With r²SCAN+rVV10, we obtain for a substrate-free HfO2 film 8 cation layers thick, cut parallel to the (101) plane of the monoclinic P21/c crystal (double-sided H2O adsorption, 2 per side per 41 Å² cell) (remark: not checked against measurements) a mean bond length of surface oxygen with 3 cation neighbours of 2.09 Å, a mean net Bader charge of surface O coordinated to 3 metal atoms of -1.30 e, an average bond length of surface OH bonded to 1 metal atom of 2.00 Å, an average q_Bader of surface OH bound to 1 cation of -0.66 e, a mean surface M–(μ_2-OH) distance of 2.14 Å and a mean QTAIM charge of surface OH with 2 nearest-neighbour cations of -0.68 e.
With r²SCAN+rVV10, we obtain for a slab model of the orthorhombic Pca21 Hf0.5Zr0.5O2 (011) surface (free-standing, 8 cation layers) (polar axis: c, cation order: alternating Hf/Zr planes, cell: 1×2 (75 Å²), positive face: 3 F⁻ added per cell, negative face: 3 O replaced with F per cell) (remark: not checked against measurements) an average bond length d_avg of O coordinated to 3 metal atoms at the surface with negative polarization charge of 2.10 Å and an average Bader charge of 3-fold cation-coordinated oxygen at the negatively polarized surface of -1.31 e.
With r²SCAN+rVV10, we obtain for a freestanding Ga2O3 membrane with (001) faces and 6 cation layers, taken from the β polymorph (C2/m) (planes indexed in a 12.2 × 3.0 × 5.8 Å lattice, (2×1) surface mesh, loading of 5 H2O/37 Å² on each face) (remark: not checked against measurements) a mean bond length of surface oxygen with 3 cation neighbours of 1.88 Å, a mean net Bader charge of surface O coordinated to 3 metal atoms of -1.30 e, a mean bond length of surface oxygen with 4 cation neighbours of 2.01 Å, a mean net Bader charge of surface O coordinated to 4 metal atoms of -1.31 e, an average bond length of surface OH bonded to 1 metal atom of 1.84 Å and an average q_Bader of surface OH bound to 1 cation of -0.64 e.
Calculations on a slab model of the orthorhombic Pca21 ZrO2 (111) surface (free-standing, 5 cation layers) (biaxially strained by -3%, bare surfaces, polar axis [001], surface polarity assigned as cut) with r²SCAN+rVV10 (remark: not checked against measurements; the film left that phase as it relaxed, and what it became depends on the search) yield a mean M–(μ_3-O) bond distance on the face with positive bound charge of 2.20 Å, an avg. Bader charge of O (CN = 3, +P surface) of -1.34 e, a mean M–(μ_4-O) bond distance on the face with positive bound charge of 2.19 Å and an avg. Bader charge of O (CN = 4, +P surface) of -1.34 e.
Calculations on a free-standing (0001) film of 2 cation layers cut from wurtzite (P63mc) ZnO (2×2 cell, with 1 × (O²⁻ added on the positive face and O²⁻ taken off on the negative face) per 36 Å² cell, faces named by its polarization as cut) with r²SCAN+rVV10 (remark: not checked against measurements; the film left that phase as it relaxed, and what it became depends on the search; the phase may yet survive in DFT) yield an average bond length d_avg of O coordinated to 3 metal atoms at the surface with negative polarization charge of 1.87 Å, an average Bader charge of 3-fold cation-coordinated oxygen at the negatively polarized surface of -1.24 e, an average bond length d_avg of O coordinated to 4 metal atoms at the surface with negative polarization charge of 1.98 Å and an average Bader charge of 4-fold cation-coordinated oxygen at the negatively polarized surface of -1.27 e.
With r²SCAN+rVV10, we obtain for an unsupported (10-10) slab of corundum-type α-Al2O3 (space group R-3c) containing 12 cation layers (indexed in a 4.8 × 4.8 × 13.0 Å basis, double-sided H2O adsorption, 6 per side per 62 Å² cell) (remark: not checked against measurements) a mean bond length of surface oxygen with 3 cation neighbours of 1.85 Å, a mean net Bader charge of surface O coordinated to 3 metal atoms of -1.64 e, an average bond length of surface OH bonded to 1 metal atom of 1.87 Å, an average q_Bader of surface OH bound to 1 cation of -0.77 e, a mean surface M–(μ_2-OH) distance of 1.89 Å and a mean QTAIM charge of surface OH with 2 nearest-neighbour cations of -0.85 e.